crystal & space group & system & theory & remark & relative lowering of the 300 K lattice thermal conductivity [%] & increase in thermal resistivity at 300 K [m K/kW] \\
\hline
zinc-blende InAs & F-43m & Gd on In's site, neutral, 1e20 defects/cm³ & PBEsol (partly with r2SCAN force constants) + T-matrix and Boltzmann transport & the same calculation in r2SCAN missed its lab check; the host's gap nearly or wholly closes in this functional & 50 & 47 \\
cubic BAs & - & interstitial Mo ($\mathrm{Mo_{i}}$), 1 × 10²⁰ neutral defects per cubic centimeter & r2SCAN + T-matrix and Boltzmann transport & this method missed its lab check & 94 & 11 \\